Calculated properties

compound & case & theory & energy of formation [eV per atom] \\
\hline
niobium disulfide & freestanding sheet & DFT (LDA) & -1.3 \\